Calculated properties

Within r2SCAN meta-GGA, Cd5ZnS2Te4 (space group No. 156) is found to have a directionally averaged hole effective mass (harmonic mean) of 0.302 mₑ.